First-principles data

Formula	Symmetry	Functional	G-modulus [GPa]	Tensile modulus [GPa]
PtTi3C	Imma, No. 74	DFT-r2SCAN	101	258
chalcopyrite silver aluminum selenide	-	DFT-r2SCAN	18	48
orthorhombic aluminum tungstate	-	DFT-r2SCAN	42	100
HgK2O2	I4/mmm, No. 139	DFT-r2SCAN	16	41
rubidium lead bromide	Pnma, No. 62	r²SCAN+rVV10	9	24
SnMgAsP	I212121, No. 24	r²SCAN+rVV10	27	70
Ni2ZnSn	Fm-3m	DFT-r2SCAN	41	113
OsCa16Si7O32	Cm, No. 8	DFT-r2SCAN	49	125
Au16ScY15	Fm-3m, No. 225	DFT-PBEsol	35	93
Mo2Ba3O9	R-3c, No. 167	DFT-r2SCAN	27	73
Al2GdGe2	P-3m1, No. 164	DFT-r2SCAN	40	101
Sc4Mg3Cu	P4/mmm	DFT-r2SCAN	32	81
Sc4SeS4	I4/m, No. 87	DFT-r2SCAN	56	137
NbRu3	P63/mmc	DFT-r2SCAN	88	240
Hg3Cu6Sb4S12	R3, No. 146	DFT-r2SCAN	24	64
SnRh2As	P21/c, No. 14	DFT-r2SCAN	71	185
ZrRh3B	Pm-3m	r²SCAN+rVV10	109	284
InCdAsS	R3m, No. 160	r²SCAN+rVV10	23	61
W3NiB3	Cmcm	DFT-r2SCAN	214	535
CaNaAsO4	Cmcm, No. 63	DFT-r2SCAN	39	101
Ta6Nb3Ru	P21/m	DFT-r2SCAN	56	154
GdMoB4	Pbam	DFT-r2SCAN	197	454
calcium metasilicate	P21/c, No. 14	r²SCAN+rVV10	49	128
LaGeBi	Cmcm, No. 63	r²SCAN+rVV10	41	101